| Crystal | Symmetry | System | Theory | Remark | Result |
|---|---|---|---|---|---|
| copper (111) (clean starting surface, added bromine coverage 6.1 nm⁻²) | - | recoil ejection of CuBr from the surface, kick along the outward normal to the group CuBr as a whole with ligands that it shared with its neighbours, which has 9 Cu-Cu and 2 Br-Cu bonds to the surface and whose Cu lies 2.03 Å below the highest atom, 0.66 nm² cell at 0 K | r2SCAN+rVV10 on r2SCAN geometries | the same calculation in r2SCAN missed its lab check on differences between elements' cohesive energies | E_removal (neutral CuBr to infinite separation, unrelaxed) 5.24 eV |
| O vacancy with 2 added F atoms near the amorphous HfO₂/amorphous In₃GaZn₂O₈ interface | - | within non-crystalline In₃GaZn₂O₈, 6.4 Å from interface no. 1 | r²SCAN | one site in one model; a lower structure may be missing; not checked against measurements | energy gained by binding 2 separate interstitial F atoms from 5.4 Å into a-In₃GaZn₂O₈ (positive if bound), EF at the top of the a-In₃GaZn₂O₈ valence band 1.62 eV |
| amorphous In-Ga-Zn-O (In:Ga:Zn = 1:1:4) | - | In atom (neighbours O at 2.10, 2.11, 2.16, 2.20, 2.40 and 2.48 Å; nearest metal Ga at 2.86 Å), defect-free, melt-quenched sample 6 | r2SCAN ΔSCF | not checked against measurements; a learned potential made the glass | ΔBE(In 3d) relative to the In mean in the defect-free film -0.20 eV |
| amorphous In-Ga-Zn-O (In:Ga:Zn = 2:1:3) | - | O atom (bonded to 1 In and 2 Ga; 2.96 Å from the defect) at an O vacancy holding one H (charge -1; as H on metal; the missing O was bonded to 1 In and 3 Zn; nearest metals In at 1.6 Å, Zn at 2.0 Å, Zn at 2.0 Å, Zn at 2.2 Å and Zn at 3.1 Å) | r²SCAN | not checked against measurements; a learned potential made the glass; it may ionize in a larger cell; metals trap two of the electrons, and in HSE06 such forms are almost never as stable as charge +1; without the cell's charged background, about 0.2 eV higher per unit of positive charge; with the core hole its sign may differ | O 1s binding energy shift without final-state effects, relative to the O average in the defect-free film 0.14 eV; initial-state contribution to the O 1s binding energy shift, referenced to the same atom with no defect present -0.13 eV |
| interstitial H near the interface of HfO2/SiO2 on Si(110) | - | 0.1 Å into the Si from interface 1, the upper (110) face of Si against SiO2, bonded to 1 O at charge +1, bonded to 1 Si at charge -1 | TASK | one site in one model; its rebonding leaves an atom further out short of a bond; its depth differs with its charge; the same calculation in HSE06 missed its lab check | disproportionation energy U_eff for 2 D^q → D^(q+1) + D^(q−1), q = 0 -0.09 eV |
| Ga₂O₃ with an amorphous structure | - | Ga atom (bonded to 4 O at 1.83 to 1.93 Å), defect-free, melt-quenched sample 6 | HSE06 on r2SCAN geometries | such values missed their lab check; a learned potential made the glass | ⁷¹Ga quadrupole coupling constant (C_Q) 17.4 MHz |
| unpassivated clean GaSb(110) surface | - | reaction H2S(g) → SH* + H* (dissociative adsorption; SH goes to the Ga atom and H to the Sb atom) at two bonded surface atoms (bare Ga and bare Sb), in-plane supercell area 1.58 nm² | RPBE//r2SCAN+rVV10 | not checked against measurements | ΔE_ads before reaction (negative if bound) -0.20 eV; energy change on going from the separated reactants to the product -0.20 eV |
| cubic Sc₂O₃ | Ia3̄ | P at an interstitial site, in the lowest-lying minimum on its diffusion path | GGA-PBEsol | a rival form or path lies close; not checked against measurements | algebraically smallest eigenvalue of Pij, the elastic dipole tensor, in the -1 charge state with EF at the valence-band edge (positive if the crystal expands) 7.1 eV; middle eigenvalue of the elastic dipole tensor, charge state -1, EF at the valence band maximum (positive for lattice expansion) 17.8 eV; maximum principal elastic dipole, charge -1, EF − E_VBM = 0 (positive for expansion) 31.6 eV |